Q: What does r2SCAN ΔSCF on r2SCAN+rVV10 geometries give for an F atom (in F2N; bonded to N; F-N 1.44 Å) of reacted NF3 (split into F2N (on N) and F (on Hf)) on amine-functionalized monoclinic HfO2(001) bearing 3.8 bridging NH2 and 3.8 bridging OH groups per square nanometer (adsorbate coverage of 0.95 per nm²) (remark: its lab check passed, but had no case like this; the surface is metastable, as it has a lower form; other products may be lower; less sure, as electrons probably drifted into a level that the hole pulls down)?
A: The binding energy Eb of the fluorine 1s level with respect to the vacuum level of the surface without adsorbates (calibrated to one measured line) is 691.20 eV.